* La3Pt4 in R-3, Lu_La center, sublattice concentration 1/12: PBEsol average DOS within approximately ±0.4 eV of the Fermi level 0.475 states/eV per atom
* Hf4SeS in P-6m2, P substituting for S, 1 in 4: PBEsol substitution energy 0.64 eV